Calculated properties

We ran CCSD(T)//ωB97X-D3(BJ) on the gas-phase electron-impact dissociative ionization SnCl3(NSi2H6) + e⁻ → Cl⁺ + SnCl2(NSi2H6) + 2e⁻ (remark: not checked against measurements) and found that its thermochemical threshold at 0 K is 16.57 eV.
We ran PBE0-D3(BJ)//ωB97X-D3(BJ) on the gas-phase ion-pair formation e⁻ + NbF4(NEtMe) → NbF3(NEtMe)⁺ + F⁻ + e⁻ (remark: not checked against measurements) and found that its thermochemical threshold at 0 K is 8.71 eV.
We ran ωB97M-V//ωB97X-D3(BJ) on the gas-phase dissociative electron attachment e⁻ + SbH2(OtBu) → SbH2⁻ + OtBu (remark: not checked against measurements) and found that its thermochemical threshold at 0 K is 1.38 eV.
When the gas-phase dissociative electron attachment e⁻ + NiH(iPr-amd) → NiH⁻ + iPr-amd (iPr-amd: N,N'-diisopropylacetamidinato) is calculated with ωB97M-V//ωB97X-D3(BJ) (remark: not checked against measurements; a ground state's spin is unsure), the thermochemical threshold at 0 K is 2.61 eV.